Calculated properties

| Compound | System | Functional | Remark | Result |
|---|---|---|---|---|
| slab model of the orthorhombic Pca21 HfO2 (001) surface (free-standing, 6 cation layers) | unpassivated film, in-plane lattice biaxially strained by +1.5%, c is the polar axis, surface names follow its pre-relaxation polarization | one-shot HSE06 on r2SCAN+rVV10 orbitals and geometries | not checked against measurements; the film left that phase as it relaxed, and what it became depends on the search | surface excess energy per unit area, averaged over both sides and referenced to the equally strained crystal 1.405 J m⁻²; ΔE vs. unstrained bulk m-phase (P21/c) 486.3 meV per cation |
| slab model of the orthorhombic Pca21 ZrO2 (111) surface (free-standing, 5 cation layers) | top and bottom surfaces each with 5 adsorbed H2O per 46 Å² cell, polar direction c | r2SCAN+rVV10 | not checked against measurements; includes the effect of the field from its faces' net charge | slab energy in excess of the bulk crystal and free H2O at 0 K, divided by the total area of both surfaces -0.436 J m⁻²; E − E_ref (ref.: bulk monoclinic P21/c with isolated H2O at 0 K) -89.9 meV per cation |